Simulation summary

According to DFT-r2SCAN, V2Nb4C3 in P-3m1 has a crystallographic density D_x of 7.199 g/cm3, a nearest-neighbor distance averaged over all atoms of 2.129 Å, an a of 3.063 Å, a c of 14.47 Å and an avg. NN distance at the V site (3 neighbors) of 2.062 Å.
According to DFT (LDA), O6 Pb1 Sn2 Sr1 in R3 has a directionally averaged hole effective mass (harmonic mean) of 1.614 m_e.